Simulation summary

Formula & Symmetry & System & Functional & Remark & Result \\
\hline
tetragonal Cu4Ni4Rh & I4/mmm, #139 & (001) face, 5.3 Å thick layer & DFT (PBEsol) & - & mean density of states in a window of roughly ±0.2 eV centred on EF 1.355 states/eV per atom; spin polarization near the Fermi level -56.37 %; maximum local spin moment 0.728 μB \\
stannite Cu2CdSnSe4 & I-42m & P substituting for Se, 1 in 16 & r²SCAN+D3(BJ) & doubtful: it includes the strain energy of another functional's geometry & substitution energy E_sub 0.98 eV \\
orthorhombic ordered In0.2Ga0.8P0.2As0.8 & Imm2, #44 & (010) face, 6.0 Å thick layer & hybrid DFT (HSE06) & - & ionization potential 5.35 eV \\
trigonal In2NP & P3m1, #156 & carbon-for-nitrogen substitution (C_N) (site 1 of 3), 1/9 substitution & DFT (r2SCAN) & - & substitution energy E_sub 2.10 eV \\
monoclinic ZrSrO3 & C2/c, #15 & (110) face, 11.1 Å thick layer & optB86b-vdW & - & electron affinity 2.78 eV \\
La5In3 & I4/mcm & (101) surface, 8.3 Å film & DFT (PBEsol) & - & mean density of states in a window of roughly ±0.2 eV centred on EF 1.194 states/eV per atom \\
monoclinic ZnLiRbO2 & C2/m, #12 & - & r²SCAN+D4 & - & formation energy per atom -1.71 eV per atom \\
In2SeS & - & sheet & vdW-DF-C09 & - & formation energy per atom -0.50 eV per atom \\
hexagonal AlCu11 & P-62m, #189 & palladium-for-copper substitution (Pd_Cu) (site 4 of 4), 1/33 substitution & DFT (LDA) & doubtful & mean density of states in a window of roughly ±0.4 eV centred on EF 0.290 states/eV per atom \\
tetragonal ordered BeSe0.5Te0.5 & I-42d, #122 & sulfur-for-selenium substitution (S_Se), 1/16 substitution & DSH & - & calculated largest eigenvalue gap in the neighborhood of the Fermi level 3.317 eV; calculated ε(lowest unoccupied) − ε(highest occupied) 3.317 eV \\
Ga3TeSeS & Cm & sheet, 2 layers & HISS+SOC & doubtful & electron affinity 3.35 eV \\
monoclinic In3Pd7 & C2/m, #12 & (110) face, 7.8 Å thick layer & r²SCAN+SOC & - & mean density of states in a window of roughly ±0.2 eV centred on EF 0.398 states/eV per atom \\
trigonal Sn2CuPd & P-3m1, #164 & (11-20) face, 6.1 Å thick layer & MACE-MPA-0 (machine-learned potential) & - & surface formation energy 0.77 J/m2 \\
monoclinic Al2Cu3Au & C2/c, #15 & neutral aluminum-on-copper antisite defect (Al_Cu) (next to 6 Al, 2 Au and 4 Cu), periodic cell with 48 atoms & hybrid DFT (HSE06) & - & mean density of states in a window of roughly ±0.4 eV centred on EF 0.196 states/eV per atom \\
tetragonal Al4Co2Ru3Nb & P4mm, #99 & (110) face, 4.2 Å thick layer & DFT (r2SCAN) & - & mean density of states in a window of roughly ±0.2 eV centred on EF 0.702 states/eV per atom; spin polarization near the Fermi level -12.99 %; maximum local spin moment 1.833 μB \\
rhombohedral SnMnTl2Cl6 & R-3, #148 & indium-for-manganese substitution (In_Mn), 1/4 substitution & hybrid DFT (HSE06) & not the ground state & net spin magnetization integrated over the cell 16 μB; maximum local spin moment 4.550 μB \\
monoclinic Al7Ag5 & Pm, #6 & - & DFT (r2SCAN) & - & mean density of states in a window of roughly ±0.4 eV centred on EF 0.306 states/eV per atom \\
hexagonal FeCa3N3 & P6_3/m, #176 & neutral iron-site vacancy (V_Fe), periodic cell with 28 atoms & r²SCAN+rVV10 & - & mean density of states in a window of roughly ±0.4 eV centred on EF 0.198 states/eV per atom; spin polarization near the Fermi level 61.36 %; net spin magnetization integrated over the cell 0.155 μB; maximum local spin moment 1.814 μB \\
Ru2O5 & C2/c & C substituting for O (site 3 of 3), 1 in 20 & DFT (LDA) & doubtful: it includes the strain energy of another functional's geometry & substitution energy E_sub 5.40 eV \\
monoclinic Sn5Ge5Si2 & Cm, #8 & neutral silicon-site vacancy (V_Si) (site 2 of 2), 36-atom supercell, elemental reference states & DFT (PBEsol) & doubtful: it relaxed to a cell whose proportions differ from the given one's by over 8% & E_form 0.66 eV \\
triclinic MgCaP2Te5Se & P1, #1 & - & HSE06+D3 & - & calculated band gap 2.04 eV \\
triclinic Sn3Ge4 & P-1, #2 & neutral interstitial tin (Sn_i), 28-atom host supercell, Ge-rich regime & DFT (r2SCAN) & - & E_form 2.77 eV \\
hexagonal AlHgZn2Sr2 & P-6m2, #187 & - & PET-MAD-S 1.6 (machine-learned potential) & - & c44 21.60 GPa; max. Γ phonon freq. (computed cell) 203.6 cm-1; Poisson's ratio (Hill) 0.291; longitudinal sound speed in the polycrystalline material 3.210 km/s; transverse elastic wave velocity in the polycrystal 1.743 km/s; Debye temperature from elastic constants 194.5 K \\
monoclinic BaCF & C2/m, #12 & (010) face, 6.5 Å thick layer & DFT (r2SCAN) & - & surface formation energy 0.58 J/m2 \\
V2CrS6 & C2/m & sheet, 1 layer & r²SCAN+D3(BJ) & - & mean nearest-neighbour distance 2.343 Å; geometric thickness (center to center of the outermost atoms) 2.888 Å; lattice constant a 3.260 Å; cell length b 17.04 Å \\
monoclinic ordered Cd0.8Hg0.2Te0.2S0.2Se0.6 & Pm, #6 & - & hybrid DFT (HSE06) & doubtful: it includes the strain energy of another functional's geometry & alloy formation enthalpy from the R3m parent compounds Cd4HgS2Se3 and Cd4HgTe2Se3 0.798 meV per atom \\
MgAg2TiSe4 & I-4 & (100) surface, 11.8 Å film & MACE-MPA-0 (machine-learned potential) & - & surface formation energy 0.26 J/m2 \\
monoclinic AlIn2Sb3 & Cm, #8 & (010) face, 11.5 Å thick layer & HSE12s+SOC & - & E_vac − EF 4.43 eV \\
rhombohedral Al7As3Sb4 & R3m, #160 & neutral antimony-on-arsenic antisite defect (Sb_As) (site 3 of 3), 42-atom supercell, elemental reference states & hybrid DFT (HSE06) & doubtful: it includes the strain energy of another functional's geometry & E_form 0.55 eV \\
rhombohedral Sn4AuNi2 & R-3m, #166 & neutral tin-on-nickel antisite defect (Sn_Ni), 28-atom supercell, elemental reference states & DFT (LDA) & doubtful: it includes the strain energy of another functional's geometry & E_form 1.54 eV \\
tetragonal SrHfO3 & I4/mcm & Sc substituting for Sr, 1 in 6 & DFT (r2SCAN) & - & lattice constant a 5.694 Å; lattice constant c 8.286 Å; volume change per atom -1.804 % \\
orthorhombic La2MgBaO5 & Immm, #71 & neutral lanthanum-site vacancy (V_La), periodic cell with 45 atoms & DFT (PBEsol) & - & calculated largest eigenvalue gap in the neighborhood of the Fermi level 2.842 eV; calculated ε(lowest unoccupied) − ε(highest occupied) 0.000 eV \\